Calculated properties

## Cd6ZnSe3Te4 [P1], neutral Se on the Te site (site 2 of 4), 28 atoms per supercell, pure elements as reference
hybrid DFT (HSE06) results
remark: doubtful: it includes the strain energy of another functional's geometry
formation energy: -0.4 eV

## Hf2SnS3Se3 [P3m1], Pb substituting for Sn, 1 in 4
DFT-LDA results
remark: doubtful: it includes the strain energy of another functional's geometry
substitution energy: 1.3 eV

## Sr2TaNb4CO8 [Fmm2], middle pair
DFT (PBEsol) results
remark: doubtful
interaction energy of the pair (negative for attraction): 0.014 eV

## Ta2Pt9Al [P4/mmm], Ti substitutional on Ta, sublattice concentration 1/4
AM05 results
density of states within about 0.4 eV of the Fermi level: 0.601 states/eV per atom

## Y4SiPTe2 [P2/m], Sn substitutional on Si, sublattice concentration 1/4
BEEF-vdW results
remark: doubtful: it includes the strain energy of another functional's geometry
substitution energy: 0.6 eV

## Fe2PtNi [I4/mmm], (100) facet, 5.5 Å slab
PET-OMat-S (machine-learned potential) results
surface energy: 2.3 J/m2

## MgHg2Se2S [P1]
DFT (r2SCAN) results
hole mass (harmonic mean over directions): 0.179 m_e
shear modulus (Hill average): 15.18 GPa
Young's modulus (Hill average): 41.51 GPa
energy of mixing from MgHg2S3 and MgHg2Se3 in the Cm structure: -0.071 meV/atom
Poisson's ratio (Hill average): 0.368
longitudinal speed of sound in a polycrystal: 3.400 km/s

## La3As2S [Immm]
DFT (r2SCAN) results
volume: 28 Å³/atom